Calculated properties

Within HSE06 on r²SCAN+rVV10 geometries, a (110) superlattice of perovskite SrTiO3 and SrZrO3 (1 and 3 cation planes in turn, stress-free) (remark: not checked against measurements) is found to have an energy relative to 0.25 perovskite SrTiO3 + 0.75 perovskite SrZrO3 of 49.4 meV per formula unit.